Calculated properties

| Crystal | Functional | Remark | Result |
|---|---|---|---|
| interface of CdTe$_{0.125}$Se$_{0.875}$ with CdSe, coherently strained to (001)-oriented GaSb | HSE06 + SOC | - | electron barrier from the first layer into the second -0.039 eV; hole barrier from the first layer into the second 0.198 eV; theoretical first layer's gap 1.229 eV; theoretical second layer's gap 1.388 eV |
| cubic TiCoSb(110)/c-BN(110) interface | r²SCAN+rVV10 with HSE06 band edges | - | valence offset (film less substrate) 1.81 eV; conduction offset (film less substrate) -2.59 eV |
| Co(0001) bonded to PtSi(111) | r²SCAN+rVV10 | this method failed its lab check | work of separation 3.28 J/m²; work of adhesion (at most twice the metal's surface energy) 3.28 J/m²; contact angle 73 degrees |
| Pm-3m YB6(111) on Fm-3m ScSb(100) | r²SCAN+rVV10 | - | work of separation 1.04 J/m²; shortest distance across 2.36 Å; contact potential 0.00 eV |